Computed values

When an Ag interstitial defect in ordered Hg0.2Cd0.8S in R3m is calculated with r2SCAN+rVV10 (remark: may include the filling of a band), the Ag–host binding energy for a single guest atom is -1.50 eV.
We ran HSE on TaRhSn in F-43m and found that its calculated electronic band gap is 1.63 eV.
We ran r²SCAN on Y15Ag16BiSe32(-111) in P1 and found that its γ_surf is 0.54 J m-2.
When Ti7Nb(CO3)16 in P-1 is calculated with r²SCAN, the formation enthalpy is -1.95 eV atom⁻¹.
When La3AlO6 in Cmc21 is calculated with r2SCAN+rVV10, the density is 5.82 g/cm^3, the energy relative to competing phases is 44 meV atom⁻¹ and the energy of cohesion is 7.03 eV atom⁻¹.
When a neutral O-site vacancy in La4Al3O10 in I4/mmm (O-rich conditions) is calculated with r²SCAN, the formation energy E_f is 6.48 eV.
When the (100) surface of CaCr2O4 in Fd-3m is calculated with r2SCAN+U, the energy of adsorption E_ad of H bound to an anion is 0.37 eV.
We ran r²SCAN on a neutral N-site vacancy in Ti8C3N4 in C2/m (N-rich conditions) and found that its formation energy E_f is 3.15 eV.